Computed values

intermetallic WPt$_2$Co in Cmmm by HISS -> computed electronic band gap 0.0 eV
Zn3Cd3SeTe5 in P3m1 by PET-MAD-S 1.6 (machine-learned potential) -> volume 31 A^3/atom
NiAlGe (nickel aluminum germanide) in F$\bar{4}$3m, [110] axis strained uniaxially by +1.6% by PBEsol -> volume 15 A^3/atom
IrW$_3$O$_8$ (iridium tungsten oxide) in Immm by PBEsol -> electronic DOS in a window of about ±0.4 eV centered on the Fermi energy 0.481 states/eV per atom, G$_{VRH}$ 102.2 GPa, Hill Young's modulus E$_H$ 273.3 GPa, Poisson's ratio (Hill) 0.338, longitudinal wave velocity of the polycrystalline aggregate 6.167 km/s, speed of sound (shear waves, polycrystal) 3.053 km/s